DFT results

We ran r²SCAN on Mo₅Ti₃ [Im-3m, #229] and found that its lattice constant a is 6.302 Å, its density is 8.271 g/cm³, its mean distance to the nearest neighbour is 2.729 Å and its mean distance from Ti to its 8 nearest neighbours is 2.729 Å.

When Mn_Al in AlCo₂Ta [Fm-3m, #225] (1 in 8) is calculated with SevenNet-0 (machine-learned potential), the substitution energy is 1.0 eV.